DFT results

DFT (PBEsol) run on monoclinic Ge7Si (space group Cm) finished: volume per atom = 22.6 Å^3/atom
DFT-LDA run on Pd6SiC2 (space group P-6) (remark: doubtful: it includes the strain energy of another functional's geometry) finished: formation energy = 0.24 eV/atom
DFT-LDA run on Sn4S5Se2Te (space group P3m1) finished: DOS near EF (about ±0.4 eV) = 0.161 states/eV per atom
PET-OMat-S (machine-learned potential) run on Hf2SnO (space group Fdd2), at 2 GPa finished: volume per atom = 18.0 Å^3/atom